Compound & Case & Theory & Remark & Zinc-67 quadrupolar coupling C_Q [MHz] & Asymmetry parameter of the nuclear quadrupole interaction \\
\hline
low-density a-InGaZnO$_{4}$ model with ρ = 5.53 g·cm⁻³ & Zn atom (bonded to 4 O at 1.87 to 2.12 Å), non-defective cell, melt-quench realization 5 & DFT-r2SCAN & such values missed their lab check; a learned potential made the glass & -23.9 & 0.67 \\